DFT results

interstitial H in amorphous Ga-Zn oxide (Ga:Zn = 1:1), charge -1, as a hydroxyl whose O is bonded to Ga at 1.87 Å, Zn at 2.01 Å, with the next O 2.12 Å from H
functional: r²SCAN
remark: a learned potential made the glass; this method's wavenumbers just missed their lab check
harmonic O-H stretch wavenumber: 3697 cm-1
O-H bond length: 0.967 Å
Bader charge of H: 0.58 e